First-principles data

Within r2SCAN, a (10-10) film of Mg2Eu (about 11 Å thick, with Ca for the outermost Eu) is found to have a density of electronic states g(E) within roughly 0.2 eV on either side of the Fermi level of 0.835 states/eV per atom, an electron spin polarization in an energy window around E_F of 21.46 % and a maximum atom-resolved spin moment of 7.141 μ_B.
The (100) surface of YPd2Ge2 in I4/mmm (4.2 Å film) was studied in optB88-vdW (remark: doubtful), where its density of electronic states g(E) within roughly 0.2 eV on either side of the Fermi level equals 0.633 states/eV per atom.
The (010) surface of Au3Ag4 in Immm (8.2 Å film) was studied in HSE06, where its density of electronic states g(E) within roughly 0.2 eV on either side of the Fermi level equals 0.249 states/eV per atom.
Within r2SCAN, the orthorhombic ScNiP(0 1 0) surface in Pnma, no. 62 (d_slab = 5.6 Å) is found to have a density of electronic states g(E) within roughly 0.2 eV on either side of the Fermi level of 0.639 states/eV per atom.
Within r2SCAN+SOC, tetragonal Sc2Cu2In in P4/mbm, no. 127 is found to have a density of electronic states g(E) within roughly 0.2 eV on either side of the Fermi level of 0.708 states/eV per atom.
Within LDA (VWN), the full-Heusler ZrNi2Ga(1 1 0) surface (d_slab = 4.3 Å) is found to have a density of electronic states g(E) within roughly 0.2 eV on either side of the Fermi level of 0.995 states/eV per atom.
The (100) surface of BaMg5Ga2 in Immm (11.2 Å film) was studied in HSE12, where its density of electronic states g(E) within roughly 0.2 eV on either side of the Fermi level equals 0.355 states/eV per atom.
Within PBEsol, a (001) film of ScPdGa (about 8 Å thick, with Si for the outermost Ga) is found to have a density of electronic states g(E) within roughly 0.2 eV on either side of the Fermi level of 0.574 states/eV per atom.
Within r2SCAN, MnCoPt2Ni2 in P2/m is found to have a density of electronic states g(E) within roughly 0.2 eV on either side of the Fermi level of 0.651 states/eV per atom, an electron spin polarization in an energy window around E_F of -44.46 % and a maximum atom-resolved spin moment of 3.815 μ_B.
the tetragonal FeTi2Si2(1 0 0) surface in P4/mbm, no. 127 (d_slab = 9.0 Å) was studied in r2SCAN (remark: doubtful), where its density of electronic states g(E) within roughly 0.2 eV on either side of the Fermi level equals 0.613 states/eV per atom, its electron spin polarization in an energy window around E_F equals -9.54 % and its maximum atom-resolved spin moment equals 2.622 μ_B.
Within LDA, tetragonal Sc2MoSi2 in P4/mbm, no. 127 is found to have a density of electronic states g(E) within roughly 0.2 eV on either side of the Fermi level of 0.616 states/eV per atom.
the cubic CaMgYZn(1 1 0) surface in F-43m, no. 216 (d_slab = 5.2 Å) was studied in LDA, where its density of electronic states g(E) within roughly 0.2 eV on either side of the Fermi level equals 0.689 states/eV per atom.
the trigonal Y3AuZn2(11-20) surface in P-3m1, no. 164 (d_slab = 10.0 Å) was studied in HSE06, where its density of electronic states g(E) within roughly 0.2 eV on either side of the Fermi level equals 0.486 states/eV per atom.
Within HSE06, tetragonal BaFeRhAs2 in I-4m2, no. 119 is found to have a density of electronic states g(E) within roughly 0.2 eV on either side of the Fermi level of 0.322 states/eV per atom.
Within LDA, the (100) surface of NbNiSi in P4/nmm (3.5 Å film) is found to have a density of electronic states g(E) within roughly 0.2 eV on either side of the Fermi level of 0.873 states/eV per atom.
Within HSE06, tetragonal IrPt in P4/nmm, no. 129 is found to have a density of electronic states g(E) within roughly 0.2 eV on either side of the Fermi level of 0.747 states/eV per atom and an average Fermi velocity of 6.247 10⁵ m/s.
Within PBEsol, the (100) surface of LaRhNiAl2 in P4/nmm (6.4 Å film) (remark: doubtful) is found to have a density of electronic states g(E) within roughly 0.2 eV on either side of the Fermi level of 0.793 states/eV per atom.
Within HISS, a freestanding sheet of rhombohedral Ti2PSe2 in R-3m, no. 166 (N = 3 layers) is found to have a density of electronic states g(E) within roughly 0.2 eV on either side of the Fermi level of 0.320 states/eV per atom.
the trigonal CoPdCuSn(11-20) surface in P3m1, no. 156 (d_slab = 7.8 Å) was studied in PBEsol, where its density of electronic states g(E) within roughly 0.2 eV on either side of the Fermi level equals 0.692 states/eV per atom, its electron spin polarization in an energy window around E_F equals -34.07 % and its maximum atom-resolved spin moment equals 1.593 μ_B.
Within r2SCAN, the trigonal MgYAu2Zn2(11-20) surface in P-3m1, no. 164 (d_slab = 4.4 Å) is found to have a density of electronic states g(E) within roughly 0.2 eV on either side of the Fermi level of 0.663 states/eV per atom.
the orthorhombic Hf3NbCN2(0 1 0) surface in Imm2, no. 44 (d_slab = 11.3 Å) was studied in HSE06, where its density of electronic states g(E) within roughly 0.2 eV on either side of the Fermi level equals 0.375 states/eV per atom.
Within GAM, the (010) surface of BaRu2Ge2 in Fddd (13.1 Å film) is found to have a density of electronic states g(E) within roughly 0.2 eV on either side of the Fermi level of 0.619 states/eV per atom.
Within PBEsol, the tetragonal Pd2ZnIn2(1 0 0) surface in P4/mbm, no. 127 (d_slab = 10.3 Å) is found to have a density of electronic states g(E) within roughly 0.2 eV on either side of the Fermi level of 0.436 states/eV per atom.
the cubic MgPd2Sb(1 1 0) surface in Fm-3m, no. 225 (d_slab = 11.4 Å) was studied in HSE03+SOC, where its density of electronic states g(E) within roughly 0.2 eV on either side of the Fermi level equals 0.324 states/eV per atom.